Formula, Space group, System, Theory, Remark, Result
a free-standing (010) film of 8 cation layers cut from polar orthorhombic (Pca21) HfO2, -, "polar axis c, with 2 H2O taken up on each face per 26 Å² cell", PBEsol on r2SCAN+rVV10 geometries, not checked against measurements; sensitive to the arrangement of H, abs(E_vac(top face) − E_vac(bottom face)) 0.00 eV
"thermal ALD of CoSi2 on Si-terminated CoSi2(111) from Co(EtCp)2, then SiCl4, then H2", -, "doses: 10 Pa for 2 s then 100 Pa for 10 s then 100 Pa for 10 s, with 5 s purges", a mean-field microkinetic model on r2SCAN+rVV10//rev-vdW-DF2 (worse than guessing on published processes), "this model missed its lab check; growth from the precursor alone may be false; the model has no sink for the precursor's carbon, so any that stays limits growth; no growth of CoSi2, with solid C favoured; that may be false, as this functional puts deposition too far uphill; not yet steady", net per-cycle Co growth at 300 °C 0.053 atoms/nm²; net per-cycle Si growth at 300 °C 0.00 atoms/nm²
reaction Ir(acac)3* → Ir(CH3C(O)CC(CH3)O)(acac)2* + H* on Ir(111) precovered with 1.9 acac per nm², -, "1.61 nm² cell, acac: acetylacetonate", rev-vdW-DF2, "the barrier may be too high, as the path starts above the reactants' lowest state", "length of the breaking C-H bond in the transition state 1.51 Å; transition-state imaginary-mode wavenumber with immobile slab atoms, sign dropped 782 1/cm; net QTAIM charge on the adsorbate in the transition state -0.48 e; ΔZPE‡ (forward) -0.19 eV"
"InGaZnO4 (amorphous, low density, 4.75 g/cm³)", -, "H atom (of a hydroxyl; nearest O at 0.966 and 2.39 Å; its O has Zn at 2.00 Å (which has 3 O), In at 2.20 Å (5 O), In at 2.36 Å (6 O)) at interstitial H (charge -1; as a hydroxyl; nearest metals Zn at 2.4 Å, In at 2.7 Å, In at 2.8 Å, Zn at 2.9 Å and In at 2.9 Å)", r2SCAN, "such values missed their lab check, which had only other elements; a learned potential made the glass; metals trap two of the electrons, and in HSE06 such forms are almost never as stable as charge +1; includes a lasting rearrangement of the glass", ²H quadrupole coupling constant C_Q 0.303 MHz; quadrupolar asymmetry 0.02
quartz (SiO2), P3_221, "C_O–C_O complex, charge +1, spin 1/2, about C1 symmetry, nucleus: O with 2 Si at 1.59 to 1.62 Å, 3.78 Å from the atom with the most spin", HSE06, this charge is never the stable one, smallest-magnitude principal value of the ¹⁷O hyperfine tensor -12.9 MHz; intermediate-magnitude principal value of the ¹⁷O hyperfine tensor -13.0 MHz; oxygen-17 hyperfine interaction tensor eigenvalue farthest from zero -19.0 MHz; A_iso^core(¹⁷O) 1.16 MHz
Sc at the Σ3 (111)[1-10] symmetric tilt grain boundary in bcc Mo, -, "substituting for Mo, 2.91 solute atoms per nm²", PBEsol + Landauer transport, the same calculation in r2SCAN missed its lab check on pure metals' clean boundaries; may not be converged, "solute-induced increase in specific grain boundary resistance 0.069 fΩ m²; AR 0.841 fΩ m²; electron reflection coefficient R (mean) 51.3 %; area-normalised Landauer conductance, G/A 0.6096 ×10¹⁵ S/m²"
cubic GaAs, -, "point defect Mg_i, defects of charge +2 at 1 × 10²⁰ cm⁻³, no scattering by free electrons or holes", PBEsol (partly with r2SCAN force constants) + T-matrix and Boltzmann transport, the same calculation in r2SCAN missed its lab check on dopants that give free carriers; the defect's scattering is probably a little low, decrease in the lattice contribution to the thermal conductivity at 300 K 27 %; increase in inverse thermal conductivity at 300 K 10 m K/kW
bond-scission step SiCl3N(C(CH3)(NCH(CH3)2))(CH(CH3)2)(ad) → Cl(ad) + SiCl2N(C(CH3)(NCH(CH3)2))(CH(CH3)2)(ad) on the Si-terminated (111) facet of NiSi2, -, -, rev-vdW-DF2, the saddle is mainly another motion than the bond's breaking, "length of the breaking Si-Cl bond in the transition state 2.10 Å; transition-state imaginary-mode wavenumber with immobile slab atoms, sign dropped 97 1/cm; net QTAIM charge on the adsorbate in the transition state -0.38 e; ΔZPE‡ (forward) -0.02 eV"
diamond cubic Si, Fd-3m, "Pt_Si–H_i complex, charge -1, C1 but nearly Cs symmetry, local vibrational mode: the 3rd highest of 3, a bend or wag of H across its bond to Pt", r2SCAN, the ground state's spin is unsure, fraction of the mode's kinetic energy localized on the defect's H atom 0.86; kinetic energy fraction of the mode localized on a Si atom near the defect 0.06; angle of the mode eigenvector to a ⟨110⟩ axis at the defect's hydrogen atom 8 degrees
bare (0001) face of ruthenium, -, "reaction HfCp(NMe2)3 → C11H22HfN3* + H* (by C-H scission; HfCp(NMe2)3 = (cyclopentadienyl)tris(dimethylamido)hafnium) at a full inhibitor layer of trimethoxy(propyl)silane (bound by Si(nPr)(OMe)3 → SiC6H15O3* + ½ H2; 1.9 per nm²), 1.57 nm² periodic slab model", r2SCAN+rVV10, "not checked against measurements; an unconfirmed saddle; the inhibitors move aside, over an unknown barrier", "transition-state level, with the zero of energy at the separated reactants 0.96 eV; activation barrier relative to the adsorbed state 1.75 eV; transition-state energy difference between the inhibited and uninhibited surfaces (inhibited − uninhibited, each at its best site) 4.01 eV"
solid Mg(thd)2(tmeda), -, "molecular crystal, SG P21/c, 4 f.u./primitive cell, disordered structure treated as ordered", PBE0-D4//rev-vdW-DF2, the same calculation in rev-vdW-DF2 missed its lab check on differences between like compounds, sublimation energy at 0 K without ZPE 111.9 kJ mol⁻¹; Δ_subH at 298 K (approximated by static Δ_subE − 2RT) 106.9 kJ mol⁻¹; DFT-D4 dispersion term in the electronic sublimation energy 137.2 kJ mol⁻¹
gaseous HfCl(NMe2), -, name: chloro(dimethylamido)hafnium, binary-encounter-Bethe (BEB) theory on Hartree-Fock orbitals with an ωB97M-V threshold, not checked against measurements; Hartree-Fock's electronic state may differ from DFT's; the spin-orbit correction may lower a closed shell slightly too much, total cross section for ionization by electron impact at 50 eV 15.3 Å²; total cross section for ionization by electron impact at 70 eV 15.8 Å²; total cross section for ionization by electron impact at 100 eV 15.1 Å²; total cross section for ionization by electron impact at 200 eV 11.7 Å²; total cross section for ionization by electron impact at 500 eV 6.78 Å²; total cross section for ionization by electron impact at 1000 eV 4.09 Å²